rev-vdW-DF2 gives Al(N(CH3)2)(Me-amd) adsorbed on Al/Cu-terminated θ-CuAl2(101) (Me-amd: N,N'-dimethylacetamidinate) a C-C bond length within the adsorbate of 1.49 Å.
ωB97X-D3(BJ) gives gaseous V(NtBu)F3⁺ (doublet, cation of: (tert-butylimido)trifluorovanadium) (remark: the ion is at best metastable) a Hirshfeld charge on the V atom of 0.81 e, a Hirshfeld charge on the tert-butylimido ligand of 0.56 e, a least positive Hirshfeld charge on one F atom of -0.14 e, a most positive Hirshfeld charge on one F atom of -0.11 e, a Hirshfeld spin population on the V atom of -0.51 and a Hirshfeld spin population on the tert-butylimido ligand of 1.51.